First-principles data

1. orthorhombic Ni4Nb (space group #74): DFT (PBEsol) (remark: without LO-TO splitting) top optical phonon 319 cm-1
2. Ba2InGaO5 (space group Cm): WC hole mass (harmonic mean over directions) 3.040 m_e
3. monoclinic HfTl2Se3(010) surface (space group #11), 5.9 Å film: EV93 electron affinity 3.17 eV
4. 1T-VSe2 (space group P-3m1): BEEF-vdW (remark: doubtful: it relaxed to a cell whose proportions differ from the given one's by over 8%) volume 21.7 Å³/atom